Simulation summary

Calculations on a gallium atom occupying an aluminum lattice site (Ga_Al) (site 2 of 2) in Sr3LaTaAl3O12 in Amm2 (1 in every 6 substituted) with TM (remark: doubtful: it includes the strain energy of another functional's geometry) yield a substitution energy of 3.16 eV.

Calculations on a sheet of Mo2SeTe3 in Pm (3 layers) with HSE06+D3(BJ) yield a theoretical band gap of 0.00 eV.

Calculations on a zirconium atom occupying a vanadium lattice site (Zr_V) in 1T-vanadium diselenide in P-3m1 (1 in every 9 substituted) with LAK (remark: not the ground state; doubtful) yield a density of states within about 0.4 eV of the Fermi level of 0.611 states/eV per atom.

With DFT-HSE06, we obtain for FePd7 in I4/mmm a density of states within about 0.4 eV of the Fermi level of 0.477 states/eV per atom, a spin polarisation near the Fermi level of -54.25 % and a largest spin moment on one atom of 3.828 μB.

Calculations on a (11-20)-oriented Hf2TiSiC4 surface in P3m1 (8.5 Å thick film) with DFT-PBEsol yield an ionization energy of 3.65 eV.

Calculations on a neutral oxygen interstitial defect (O_i) in AgCuF6 in P312 (24-atom cell, μi = μi(pure element)) with DFT-HSE06 (remark: doubtful: it includes the strain energy of another functional's geometry) yield a formation energy of 2.60 eV.

With vdW-DF3-opt2, we obtain for a sheet of Hf3S4Se2 in P31m (4 layers) a theoretical band gap of 0.78 eV.

Calculations on the (110) surface of RhNiZn2 in Fm-3m (4.1 Å film) with DFT-HSE06 (remark: doubtful) yield a work function of 4.50 eV.

With DFT-r2SCAN, we obtain for Fe2PdCo6 in C2/m a volume of 11.6 Å³ per atom.

With vdW-DF-cx, we obtain for HfTa2NbC4 in R3m a density of states within about 0.4 eV of the Fermi level of 0.308 states/eV per atom.

Calculations on wurtzite-stannite Ag2HgSnSe4 with SCAN (remark: doubtful: it includes the strain energy of another functional's geometry) yield a formation energy of -0.24 eV per atom.

Calculations on InSbSTe2 in P1 with HSE06+D3(BJ) yield a theoretical widest gap near the Fermi level of 0.574 eV and a theoretical gap between filled and empty levels of 0.574 eV.

Calculations on substitutional copper (Cu_Cr) in chromium metal (Cr) in Im-3m (1 in every 32 substituted) with r2SCAN+rVV10 yield a density of states within about 0.4 eV of the Fermi level of 0.682 states/eV per atom.

With r2SCAN+rVV10, we obtain for the (010) surface of Cs6AlSb3 in P21/m (6.4 Å film) a theoretical band gap of 0.39 eV.

Calculations on a (001)-oriented FeTeO3F surface in P21/c (12.3 Å thick film) with HSE12s (remark: not the ground state) yield an electron affinity of 3.80 eV.

With PET-MAD-S 1.6 (machine-learned potential), we obtain for Mg3TaTi2Os6 in Cmmm a bulk modulus of 164 GPa.

Calculations on a chlorine atom occupying a selenium lattice site (Cl_Se) (4-fold site) in Ag2SiSe3 in P21/c (1 in every 12 substituted) with DFT-r2SCAN yield a mean distance from the doped site to its nearest neighbour of 2.089 Å and a change in volume per atom of 1.073 %.

With r2SCAN+rVV10, we obtain for a (100)-oriented AgCd2AlO4 surface in I-42m (12.6 Å thick film) an ionization energy of 6.67 eV.

Calculations on Pb3SSe2 in P-3m1 with DFT-r2SCAN yield a formation energy of -0.68 eV per atom.

Calculations on the (100) surface of Al2PAs in Pca21 (3.4 Å film) with DFT-PBEsol yield a theoretical band gap of 1.89 eV.

Calculations on a (101)-oriented BaMn2Ge2 surface in I4/mmm (11.5 Å thick film) with DFT-HSE06 yield a magnetic moment of 1.56 μB per atom.

With PBEsol+DMFT, we obtain for a (101)-oriented L10 VIr surface (4.4 Å thick film) a largest lasting moment of a d shell in the paramagnet of 0.600 μB, a largest instantaneous moment of a d shell of 1.996 μB and a mass enhancement of the quasiparticles of 1.482.

With HSE03, we obtain for a vanadium atom occupying an indium lattice site in chalcopyrite silver indium diselenide (1 in every 8 substituted) a theoretical widest gap near the Fermi level of 1.099 eV, a theoretical gap between filled and empty levels of 1.099 eV, a net spin moment of the cell of 2 μB and a largest spin moment on one atom of 1.912 μB. As measured, undoped AgInSe2 (chalcopyrite, I-42d) has a band gap of 1.24 eV.

Calculations on a neutral copper-site vacancy (V_Cu) in Nb2Cu3Al in P63/mmc (36 atoms/cell) with DFT-HSE06 yield a density of states within about 0.4 eV of the Fermi level of 0.537 states/eV per atom, a spin polarisation near the Fermi level of -40.01 %, a net spin moment of the cell of 11.51 μB and a largest spin moment on one atom of 0.857 μB.